First-principles data

At the binary-encounter-Bethe (BEB) theory on G0W0 levels//ωB97X-D3(BJ) level, gaseous GeH3(iPr) (name: isopropylgermane) (remark: not checked against measurements) shows an electron-impact TICS at 100 eV of 13.0 Å², an electron-impact TICS at 200 eV of 9.99 Å², an electron-impact TICS at 500 eV of 5.69 Å² and an electron-impact TICS at 1000 eV of 3.41 Å².